We ran PBEsol ΔSCF on r2SCAN+rVV10 geometries on an N atom (in C6H18N3Ti; bonded to 2 C and Ti, and to Ge of the surface) of the adsorbed product of the step Ti(NMe2)4 → Ti(NMe2)3* + NMe2* on clean (100) surface of germanium with p(2×2) ordering of buckled dimers (coverage 0.78 per nm²) (remark: not checked against measurements; the product may have lower forms) and found that its N 1s core-electron binding energy shift ΔCEBE relative to N with 2 C and Ti as bonded neighbours in Ti(NMe2)4 vapour is 0.95 eV.
We ran r2SCAN+rVV10 on a free-standing (110)-cut membrane of rutile-structured TiO2 (P42/mnm) comprising 6 cationic layers (2×1 cell, bare, doped with 1 Sr for Ti and 1 O vacancy per 38 Å² cell, dopants in the second cation layer) (remark: not checked against measurements; the k-mesh can miss a band edge) and found that its ionization energy of the surface near the dopants is 8.00 eV, its ionization energy at the surface far from the dopants is 7.66 eV, its electron affinity of the surface near the dopants is 5.66 eV, its electron affinity χ on the far side of the film is 5.32 eV and its computed band gap Eg (counting any surface states) is 2.3 eV.
When the etch step (*C)3Si• + IF5(g) → (*C)3SiF + IF4(g) (the dangling bond taking F from IF5) on H-covered 4H-SiC(0001) with one adatom bound to each topmost Si (0.98 nm² cell) is calculated with HSE06-D3(BJ)//r2SCAN+rVV10 with a ωB97M-V cluster correction (remark: r2SCAN+rVV10 missed its lab check on barriers; no saddle was found; on the hexagonally stacked one of this polytype's two terraces; semilocal DFT tends to lower or remove radicals' barriers), the maximum energy increase from any state to any later state along the reaction path, counting desorption is 0.39 eV.
We ran PBEsol ΔSCF on r2SCAN+rVV10 geometries on a C atom (in C5HF6O2; bonded to 3 F and C; C-F 1.33 to 1.35 Å, C-C 1.54 Å) of reacted hexafluoroacetylacetone (enol) (split into C5HF6O2 (on Y) and H (on O)) on Y2O3(111) (bixbyite, fluorinated, bridging F at 3.1 nm⁻²) (coverage 0.52 per nm²) (remark: its lab check passed, but had no case like this; other products may be lower; less sure, as electrons probably drifted into a level that the hole pulls down) and found that its C 1s core-level binding energy (CLBE, from the surface's pre-adsorption vacuum level, aligned to one measured peak) is 297.22 eV.